Simulation summary

diamond cubic Si [Fd-3m], interstitial Ti, in its lowest form at each charge
functional: HSE
triply degenerate eigenvalue of the elastic dipole tensor (q = +1, E_F = E_v, > 0 for dilatation of the crystal): 5.4 eV

rock salt TiC, Ni_Ti
functional: GGA-PBEsol
remark: not checked against measurements
triply degenerate eigenvalue of the elastic dipole tensor (> 0 for dilatation of the crystal): -4.8 eV

cubic GaAs, Sn_Ga, in its lowest form at each charge
functional: r²SCAN
triply degenerate eigenvalue of the elastic dipole tensor (q = +1, E_F = E_v, > 0 for dilatation of the crystal): 5.8 eV

B2 NiAl [Pm-3m], Co on Ni's site
functional: RPBE
remark: not checked against measurements
triply degenerate eigenvalue of the elastic dipole tensor (> 0 for dilatation of the crystal): -0.9 eV

B2 RuAl [Pm-3m, #221], Nb_Al
functional: GGA-PBEsol
remark: not checked against measurements
triply degenerate eigenvalue of the elastic dipole tensor (> 0 for dilatation of the crystal): 6.6 eV

MgO [Fm-3m], Fe on Mg's site, in its lowest form at each charge
functional: r²SCAN
remark: the supercell may bias an open shell's anisotropy; not checked against measurements
triply degenerate eigenvalue of the elastic dipole tensor (q = -1, E_F = E_v, > 0 for dilatation of the crystal): 4.9 eV

alpha-Ge, Ru_Ge, in its lowest form at each charge
functional: r²SCAN
principal value of the isotropic elastic dipole tensor, P, for q = 0 (positive = expansive): -1.8 eV